DFT results

kesterite Ag₂ZnGeS₄ / the study of doping limits (r²SCAN, against HSE06's band edges) / n-type doping limit below the conduction band minimum 0.556 eV / p-type pinning energy relative to the VBM 0.22 eV
MoMn₂P₁₂ (C2/c, #15) / the study of doping limits (r²SCAN, against HSE06's band edges) / n-type doping limit below the conduction band minimum -1.14 eV / p-type pinning energy relative to the VBM -0.36 eV
Sc₂GeTe₄ (C2/m, #12) / the study of doping limits (r²SCAN, against HSE06's band edges) / n-type doping limit below the conduction band minimum 0.68 eV / p-type pinning energy relative to the VBM 0.40 eV / minimum of the electron and hole doping limits 0.40 eV
CuMg₂GaSe₄ (I-42m, #121) / the study of doping limits (r²SCAN, against HSE06's band edges) / n-type doping limit below the conduction band minimum 0.57 eV / p-type pinning energy relative to the VBM 0.61 eV
rhombohedral BaTiO3 (R3m) / the study of doping limits (r²SCAN, against HSE06's band edges) / n-type doping limit below the conduction band minimum -0.58 eV / p-type pinning energy relative to the VBM 1.05 eV / minimum of the electron and hole doping limits -0.58 eV
Zn₄BeS₅ (I-4m2, #119) / the study of doping limits (r²SCAN, against HSE06's band edges) / n-type doping limit below the conduction band minimum 0.77 eV / p-type pinning energy relative to the VBM -0.21 eV
W₇MoSe₁₆ (P-6m2, #187) / the study of doping limits (r²SCAN+rVV10, against HSE06's band edges) / n-type doping limit below the conduction band minimum -0.96 eV / p-type pinning energy relative to the VBM -1.70 eV / minimum of the electron and hole doping limits -1.70 eV
LiNbO3-type LiTaO₃ / the study of doping limits (r²SCAN, against HSE06's band edges) / n-type doping limit below the conduction band minimum 0.33 eV
Ga₄GeSb₂Te (I-42m, #121) / the study of doping limits (r²SCAN, against HSE06's band edges) / n-type doping limit below the conduction band minimum 0.45 eV / p-type pinning energy relative to the VBM -0.05 eV
Cu2HgSnTeS3 (Cm) / the study of doping limits (r²SCAN, against HSE06's band edges) / n-type doping limit below the conduction band minimum -0.19 eV / p-type pinning energy relative to the VBM 0.03 eV
Ag₂GeS₃ (P2₁2₁2₁, #19) / the study of doping limits (r²SCAN+rVV10, against HSE06's band edges) / n-type doping limit below the conduction band minimum 0.45 eV
Mg₂ZnSeS₂ (Cmc2₁, #36) / the study of doping limits (r²SCAN, against HSE06's band edges) / n-type doping limit below the conduction band minimum 0.12 eV / p-type pinning energy relative to the VBM 0.16 eV
Sr₂CdAs₂ (Cmc2₁, #36) / the study of doping limits (r²SCAN+rVV10, against HSE06's band edges) / n-type doping limit below the conduction band minimum -0.26 eV / p-type pinning energy relative to the VBM -0.09 eV / minimum of the electron and hole doping limits -0.26 eV
TlCuPS₃ (P2₁/c, #14) / the study of doping limits (r²SCAN, against HSE06's band edges) / n-type doping limit below the conduction band minimum 1.51 eV
PtIn₆Ga₂O₈ (Fm-3m, #225) / the study of doping limits (r²SCAN, against HSE06's band edges) / n-type doping limit below the conduction band minimum -0.40 eV / p-type pinning energy relative to the VBM 0.04 eV / minimum of the electron and hole doping limits -0.40 eV
SrTi2O5 (Cmcm) / the study of doping limits (r²SCAN, against HSE06's band edges) / n-type doping limit below the conduction band minimum -0.07 eV
SrCaGe (Pnma, #62) / the study of doping limits (r²SCAN+rVV10, against HSE06's band edges) / n-type doping limit below the conduction band minimum -0.66 eV / p-type pinning energy relative to the VBM -0.56 eV
Ba2InO3Br (P4/nmm) / the study of doping limits (r²SCAN, against HSE06's band edges) / n-type doping limit below the conduction band minimum 0.28 eV / p-type pinning energy relative to the VBM 0.83 eV
Cu3Hg2Ga3Te8 (P-4) / the study of doping limits (r²SCAN+rVV10, against HSE06's band edges) / n-type doping limit below the conduction band minimum 0.412 eV / p-type pinning energy relative to the VBM -0.13 eV
rhombohedral BiAlO3 (R3c) / the study of doping limits (r²SCAN+rVV10, against HSE06's band edges) / n-type doping limit below the conduction band minimum 1.12 eV / p-type pinning energy relative to the VBM 0.81 eV
CaSnN2 (Pna21) / the study of doping limits (r²SCAN, against HSE06's band edges) / n-type doping limit below the conduction band minimum -0.59 eV / p-type pinning energy relative to the VBM 1.17 eV / minimum of the electron and hole doping limits -0.59 eV
Sc(SH)S (Cmc2₁, #36) / the study of doping limits (r²SCAN+rVV10, against HSE06's band edges) / n-type doping limit below the conduction band minimum 0.44 eV / p-type pinning energy relative to the VBM 0.23 eV
Sr₃MoO₆ (R-3, #148) / the study of doping limits (r²SCAN, against HSE06's band edges) / n-type doping limit below the conduction band minimum -0.47 eV / p-type pinning energy relative to the VBM 1.29 eV
K₅Se₃ (I4/m, #87) / the study of doping limits (r²SCAN+rVV10, against HSE06's band edges) / n-type doping limit below the conduction band minimum 0.76 eV / p-type pinning energy relative to the VBM -0.10 eV